Simulation summary

| compound | functional | calculated VBM–CBM gap [eV] |
|---|---|---|
| MnGeO3 ilmenite | HSE06 | 3.56 |